DFT results

AgCs2Cl7 (I4/mmm, No. 139) by r2SCAN + SOC => r2SCAN gap with the coupling 1.03 eV